Computed values

## S substituting for Co at the coincidence interface of Si-terminated CoSi2(111) with bcc Ta(110), interfacial solute density of one atom per 1.22 nm², 5:8 surface cells in coincidence at 24.7°, tantalum layer strained by 0.5% and -1.5%
PBEsol results
remark: not checked against measurements; an idealized interface, with no sites tried inside the Ta; the solute relaxes over 1 Å off that site
segregation energy at the most stable site, relative to a substitutional site in bulk CoSi₂ (negative = favorable segregation): -0.35 eV

## diamond cubic Si [Fd-3m], Ge on Si's site next to interstitial Fe, net spin 3 μB at charge +1 and 2 μB at charge 0
HISS results
remark: the pair isn't bound at some charges; such values missed their lab check
vertical emission energy for radiative electron capture at charge state +1: 0.12 eV
vertical defect-to-conduction-band transition energy, initial charge 0: 0.36 eV
vertical emission energy for radiative hole capture at charge state 0: 1.06 eV
vertical valence-band-to-defect transition energy, initial charge +1: 1.30 eV

## Ti2AlN [P63/mmc], F migration by the interstitial mechanism, in the fastest direction, within the (001) plane, under 1 bar each of HF and H2, as if the solution stayed dilute and no compound formed
r²SCAN+rVV10 + harmonic transition-state theory on rescaled r²SCAN geometries and vibrations results
remark: not checked against measurements; one saddle of the network is mostly a move of host atoms, with an assumed prefactor
log₁₀ of the permeability Φ (atoms m⁻¹ s⁻¹) at 100 °C: 1.5
log₁₀ of the permeability Φ (atoms m⁻¹ s⁻¹) at 400 °C: 8.8
log₁₀ of the permeability Φ (atoms m⁻¹ s⁻¹) at 800 °C: 12.3

## gaseous InF3(py), name: trifluoro(pyridine)indium
binary-encounter-Bethe (BEB) theory on Hartree-Fock orbitals with an ωB97M-V threshold results
remark: this method missed its lab check
maximum total electron ionization cross section σ_max: 16.5 Å²

## tantalum(V) nitride (Ta₃N₅) [Cmcm], Rh at the Ta position, 8f Wyckoff site, 6 N neighbours, mean distance 2.09 Å
G0W0@r²SCAN + r²SCAN relaxation energies results
remark: less sure for a partly filled d or f shell; a charge may not be stable; an unsure finite-size correction; not converged with the cell's size; not checked against measurements
(6+/5+) thermodynamic transition level above the valence band edge: -0.15 eV

## amorphous ternary oxide containing gallium and zinc in a mole ratio of 1 to 1, O atom (bonded to 2 Ga and 1 Zn; 2.11 Å from the defect) at an O vacancy (charge +2; the missing O was bonded to 1 Ga and 3 Zn; nearest metals Ga at 2.1 Å, Zn at 2.7 Å, Zn at 2.8 Å, Zn at 2.9 Å and Ga at 3.2 Å)
r2SCAN results
remark: such values missed their lab check; a learned potential made the glass; includes a lasting rearrangement of the glass
oxygen-17 quadrupolar coupling C_Q: 4.63 MHz
EFG tensor asymmetry: 0.88

## baddeleyite-type hafnium oxide, defect pair of S at the O position and an O vacancy defect, on O bonded to 3 Hf at 2.08 Å on average and O bonded to 3 Hf at 2.08 Å on average, magnetization 1 μB per cell at charge -1 and 0 μB per cell at charge -2
DD-r²SCAN results
remark: it has rearranged away from the named sites; one charge is never the lowest (negative U); the host also self-traps holes; such values missed their lab check
0 K emission peak width (FWHM) for capture of a VBM hole by the -2 charge state: 0.44 eV

## the aqueous conversion of [Ge(H3SiO4)2(OH)3]⁻ (trigonal bipyramidal, singlet, ligand bound by 2 O, protonated at O ×6) to [GeO(H3SiO4)2(OH)]⁻ (tetrahedral, singlet, ligand bound by 2 O, protonated at O ×6), balanced by liquid water; ligand, in any protonation state: silicate
ωB97M-V/SMD//B3LYP-D4 with no outer waters results
remark: not checked against measurements
standard free energy change ΔG° at 25 °C: 11.9 kJ/mol

## bare tetragonal SrTiO3(001), TiO2-ended, ordered monolayer of the phosphonic acid C10H6F17O3P (R-PO(OH)2 → RPO3H* + H*, R = 1H,1H,2H,2H-perfluorodecyl, H* on a surface anion), 2.2 molecules per square nanometre, with 2 in the computational cell
BEEF-vdW on rev-vdW-DF2 geometries results
remark: this kind of calculation missed its lab check; such changes were mostly too negative
coating-induced work function change Δφ from the vacuum level shift under flat-band conditions: 0.03 eV

## extra molybdenum atom in sp² amorphous BN, net charge +3, Fermi energy at midgap, cell average over ground-state sites
DD-PBE0 on r²SCAN geometries results
remark: not checked against measurements; the glass is a bond-switching model; the guest binds to a flaw of the glass in some cells; the glass settled further in some cells
insertion energy relative to an isolated Mo atom: -0.36 eV

## bare β-Si3N4(10-10), surface N atom (bonded to H and 2 Si; donating an H bond to N; level with the adsorbate-free surface's top heavy atom) beside reacted aniline (split into C6H6N (on Si) and H (on N)), coverage 0.76 per nm²
r²SCAN on r²SCAN+rVV10 geometries results
remark: other products may be lower
ground-state Bader charge of N: -2.01 e
q_Bader(N) with the core hole (hole charge included): -1.57 e

## gaseous IF7, name: iodine heptafluoride
G0W0@ωB97X-D3(BJ)//ωB97X-D3(BJ) results
remark: not checked against measurements
ionization energy of occupied level 8, counted from the highest, degenerate levels grouped: 21.1 eV
ionization energy of occupied level 9, counted from the highest, degenerate levels grouped: 21.7 eV
ionization energy of occupied level 10, counted from the highest, degenerate levels grouped: 26.6 eV
ionization energy of occupied level 11, counted from the highest, degenerate levels grouped: 37.2 eV
ionization energy of occupied level 12, counted from the highest, degenerate levels grouped: 38.8 eV
ionization energy of occupied level 13, counted from the highest, degenerate levels grouped: 40.0 eV

## HCOOH on Ge(100)-(2×1) bearing an OH–H pair on every dimer in the same-side (non-alternating) arrangement along the row, molecular adsorption, coverage 0.78 nm⁻²
r²SCAN+rVV10 results
remark: not checked against measurements
ΔE_ads (negative means binding): -0.87 eV

## argutite (germanium dioxide), vanadium at the Ge position, ground-state configuration in each charge state
DD-r²SCAN results
remark: the supercell may bias an open shell's anisotropy; not checked against measurements
sensitivity of the defect formation energy to biaxial tensile strain in the (001) plane, charge state -1, electron chemical potential at the VBM: -74 meV/%
linear coefficient of E_f(ε) for uniaxial stress in the [100] direction, ε > 0 in tension, charge state -1, ε_F at the VBM: -19 meV/%

## gas-phase abstraction Rh(EtCp)(chd) + Br → Rh(cyclo[C(CHCH3)CHCHCHCH])(chd) + HBr, chd: 1,3-cyclohexadiene
PBE0-D3(BJ)//ωB97X-D3(BJ) results
remark: the same calculation in ωB97M-V missed its lab check on activation energies; the saddle lies below the separated products
doublet TS enthalpy relative to isolated reactants (T = 298 K): -43.7 kJ/mol

## amorphous SiO2 with 4.1 OH per nm², reaction O-SiH2Me* + H2O → O-SiHMe(OH)* + H2 (co-reactant's ligand exchange; following O-H* + SiH3Me → O-SiH2Me* + H2; the grafted Si is bonded to one O of the surface), 1.45 nm² cell
r²SCAN+rVV10 results
remark: one patch of a glass that a learned potential made
TS imaginary frequency (lower bound): 803 cm⁻¹

## polar o-Hf₀.₂₅Zr₀.₇₅O₂ with 12.5% of the cations replaced by Sc and 3.12% of the O sites left vacant as compensation, unstressed, one Zr₂₁Hf₇Sc₄O₆₂ SQS, uniform polarization inversion, SA-type oxygen displacement across the cation planes, Pbcm structure on the path
r2SCAN results
remark: not checked against measurements
transition-state energy for polarization switching, relative to the initial polar state: 178.0 meV per formula unit
energy difference between the reversed and initial states at fixed dopant positions: 12.3 meV per formula unit
spontaneous polarisation along c, taken as half the switched charge: 73.8 μC/cm²

## free-standing wz-ZnO(101̄0) (bulk space group P6_3mc, thickness of 6 cation layers), 2×1 cell, bare faces, 2 nitrogen in place of oxygen and 1 oxygen vacancy per 34 Å² cell, dopants in the second cation layer
one-shot HSE06 on r²SCAN+rVV10 orbitals and geometries results
remark: not checked against measurements; the k-mesh can miss a band edge
ionization energy of the surface near the dopants: 6.12 eV
ionization potential on the side away from the dopants: 6.53 eV
dopant-side electron affinity: 4.40 eV
electron affinity χ on the far side of the film: 4.81 eV
computed band-gap energy (counting any surface states): 1.73 eV

## metathesis reaction SiH₂(OCH₃)₂ + AlH₃ → SiH₃OCH₃ + AlH₂(CH₃O) in the gas phase
PBE0-D3(BJ)//ωB97X-D3(BJ) results
remark: not checked against measurements; the saddle lies below the separated products
activation enthalpy at 298 K relative to the separated reactants on the singlet surface: -60.2 kJ/mol

## stibnite Sb2S3 [Pnma], vanadium (V, which isn't a vacancy) on Sb's site, on the 4c site with 5 S neighbours at a mean 2.70 Å
DD-RSH-CAM results
remark: less sure for a partly filled d or f shell; this method missed its lab check
(0/−) thermodynamic transition level above the valence band edge: 0.73 eV
(0/−) thermodynamic transition level below the conduction band edge: 1.08 eV

## silicon carbide (SiC) [P6₃mc], knocked-on carbon atom, 4H polytype, PKA on one of the inequivalent sites with 4 Si nearest neighbors, 192-atom supercell at 0 K, recoil along [0.01 0.04 -0.05 1], 69° from the direction to a bonded neighbor, impact parameter 0.1 Å with the Si atom 3.1 Å ahead, single trajectory at a PKA energy of 67.5 eV
HSE06 on r²SCAN geometries results
remark: not checked against measurements
maximum potential energy along the trajectory relative to the perfect crystal: 52.60 eV

## BN [F-43m], interstitial C, charge +1, 1 unpaired electron
r²SCAN + T-matrix results
remark: not checked against measurements; the defect's scattering is probably a little low; a charged defect's resonance can depend on the cell's size; leaves out scattering by the defect's spin or reorientation
lowest-lying phonon scattering resonance frequency, phase-shift derived, sharp or broad: 11 THz

## rupture of the Si–N bond between SiF₂ and NH in ring SiF₂NH(SiH₂NH)₃ (cluster model of silicon nitride) by H2O in water, microsolvated by 3 additional waters, in pure water, associative channel
LC-ωPBE-D3(BJ)/SMD//B3LYP-D4 results
remark: this method missed its lab check
Int3 adduct free energy vs. free reactants (25 °C): 1.0 kJ/mol
relative Gibbs energy of TS4 (Si-N bond breaking, 25 °C, separated reactants set to zero): 18.3 kJ/mol
Gibbs energy ΔG of the post-reactive complex relative to the reactants at infinite separation (25 °C): -25.0 kJ/mol

## an extra O atom in amorphous TiB2, in one cell, at the highest saddle of the easiest endless path, with nearby atoms B 1.75, Ti 2.00, Ti 2.02, Ti 2.02 Å away, without zero-point energy
PBEsol on rescaled r²SCAN geometries results
remark: not checked against measurements; for H in metallic glasses such barriers are mostly above the measured ones; a learned potential made the glass
activation energy for permeation per atom relative to triplet O₂ gas: -0.82 eV
activation energy of the diffusion coefficient: 2.95 eV

## Si3Ge (P-4m2) with Bi on 1.04% of the Si sites (3.8×10²⁰ cm⁻³), ordered alloy, periodic array of neutral dopants, site beside 2 Si and 2 Ge, at the undoped r2SCAN lattice, site symmetry mm2, no spin-orbit coupling
HSE06 on r²SCAN geometries results
remark: this method missed its lab check; another form is close in energy, and other methods may prefer it
computed change in E_g with doping (host-like valence edge to host-like conduction edge): -0.028 eV

## IrSi [Pnma], dissolved Co, rich limits set by the pure elements or spontaneous vacancies, ignoring other compounds
optB86b-vdW on r²SCAN geometries results
remark: the same calculation in r2SCAN missed its lab check
equilibrium activation energy Q for diffusion via Ir vacancies in the Ir-rich limit, measured from its lowest-energy site: 4.19 eV
equilibrium activation energy for diffusion by the Ir vacancy mechanism, relative to its most stable site (Si-rich limit): 2.89 eV

## amorphous ternary oxide containing indium and gallium in a mole ratio of 1 to 2, O atom (neighbours Ga at 1.91 Å (which has 4 O), Ga at 1.92 Å (5 O), In at 2.18 Å (6 O); 3.41 Å from the defect) at an O vacancy (charge +2; the missing O was bonded to 4 In; nearest metals In at 2.0 Å, In at 2.2 Å, In at 2.5 Å, Ga at 3.2 Å and In at 3.5 Å)
r²SCAN with a full core hole results
remark: such values missed their lab check; a learned potential made the glass; includes a lasting rearrangement of the glass
change in oxygen K-edge X-ray absorption onset energy from that of the same atom without the defect: -0.23 eV
centre-of-gravity shift of the O K-edge absorption spectrum with respect to the same atom in the defect-free cell: -0.24 eV

## a-In–Ga–Zn–O with cation ratio In:Ga:Zn = 3:1:1, O atom (bonded to 2 In and 2 Ga at 1.99 to 2.32 Å), pristine structure from quench run 8
r2SCAN results
remark: such values missed their lab check; a learned potential made the glass
oxygen-17 quadrupolar coupling C_Q: -2.41 MHz
EFG tensor asymmetry: 0.18

## antipolar orthorhombic (Pbca) Hf0.5Zr0.5O2 with N on 1.56% of the anion sites and F on 1.56% of the anion sites, 0 GPa, Hf₁₆Zr₁₆O₆₂NF quasirandom supercell, single configuration
PBEsol results
remark: not checked against measurements
computed band-gap energy (counting any defect levels): 3.55 eV

## m-ZrO₂ (001) slab in vacuum (P21/c, 6 cation layers), 2×1 cell, bare faces, 2 nitrogen in place of oxygen and 1 oxygen vacancy per 54 Å² cell, dopants in the second cation layer
r²SCAN+rVV10 results
remark: not checked against measurements; includes a move of the O vacancy to the surface
mean count of cations coordinating N: 3
mean distance from N to its bonded neighbours: 2.055 Å
mean N Bader charge: -1.61 e
minimum N–N separation: 5.78 Å
shortest N–vacancy distance d(N–V_O): 3.51 Å
average change in bond vectors far from the dopants: 0.02 Å

## cubic Y2O3 [Ia-3], Al on Y's site next to Ge on Y's site, charge +1, C1 symmetry, further mode above the host's phonon bands: the highest of 3, largest on an O with 1 Ge, 2 Y and 4 O as neighbours
r2SCAN results
harmonic frequency ω: 698 cm⁻¹

## wurtzite BeO [P63mc], Ca migration by the interstitial mechanism, path: the lowest for long-range travel within one plane, charge +2
HSE06 results
remark: depends on the cell's size; not checked against measurements
diffusion energy barrier: 2.01 eV
volume of migration, defined as +∂E_m/∂p: -0.1 Å³
strain derivative of the migration barrier for biaxial strain in the (001) plane (tensile positive): 216 meV/%
minimum strain derivative of the migration barrier over orientations, uniaxial stress along [100] (tensile strain positive): 70 meV/%
maximum strain derivative of the migration barrier over orientations, uniaxial stress along [100] (tensile strain positive): 86 meV/%